When LaNiAl4Ge2 (R-3m) is calculated with r2SCAN meta-GGA, the wavelength of the dip in reflectivity is 410 nm and the dip reflectivity R_dip is 42 %.

When monoclinic CoSnAs (P2₁/c, #14) is calculated with r2SCAN meta-GGA, the C_abs/V of a small sphere in water (400–700 nm) is 9.4 μm²/μm³ and the C_abs/V of a small sphere in water (700–1350 nm) is 4.5 μm²/μm³.